Computed values

## C2H2 on an initially clean (100) surface of TiN, undissociated, 0.86 molecules/nm²
rev-vdW-DF2 results
shortest C-Ti bond length between adsorbate and surface: 2.17 Å